Calculated properties

[r2SCAN+rVV10 with HSE06 band edges] cubic GaP(110) grown on tetragonal CuInS2(110): band offset VBM(GaP) − VBM(CuInS2) = 0.0502 eV, band offset CBM(GaP) − CBM(CuInS2) = 1.07 eV
[r2SCAN+rVV10 with HSE06 band edges] cubic AgCl(100) grown on tetragonal BaSrTi2O6(110) [perovskite (100)]: band offset VBM(AgCl) − VBM(BaSrTi2O6) = 1.27 eV, band offset CBM(AgCl) − CBM(BaSrTi2O6) = 0.327 eV
[r2SCAN+rVV10 with HSE06 band edges] F-43m CdS(110) on I-4 Cu2ZnGeTe4(100), fit 2: band offset VBM(CdS) − VBM(Cu2ZnGeTe4) = -1.48 eV, band offset CBM(CdS) − CBM(Cu2ZnGeTe4) = 0.236 eV
[r2SCAN+rVV10 with HSE06 band edges] F-43m CdSe(110) on F-43m GaSb(110): band offset VBM(CdSe) − VBM(GaSb) = -1.42 eV, band offset CBM(CdSe) − CBM(GaSb) = -0.640 eV
[r2SCAN+rVV10 with HSE06 band edges] cubic NaBr(110) grown on cubic BeSe(110): band offset VBM(NaBr) − VBM(BeSe) = -1.26 eV, band offset CBM(NaBr) − CBM(BeSe) = 0.743 eV
[r2SCAN+rVV10 with HSE06 band edges] orthorhombic Ca2SiO4(010) grown on orthorhombic CsS(011): band offset VBM(Ca2SiO4) − VBM(CsS) = -2.58 eV, band offset CBM(Ca2SiO4) − CBM(CsS) = 0.650 eV
[r2SCAN+rVV10 with HSE06 band edges] cubic GaSb(110) grown on orthorhombic CsO(013), coincidence cell 3: band offset VBM(GaSb) − VBM(CsO) = 0.185 eV, band offset CBM(GaSb) − CBM(CsO) = -2.43 eV
[r2SCAN+rVV10 with HSE06 band edges] cubic K2Se(110) grown on monoclinic Ga2Se3(010): band offset VBM(K2Se) − VBM(Ga2Se3) = -0.485 eV, band offset CBM(K2Se) − CBM(Ga2Se3) = 0.419 eV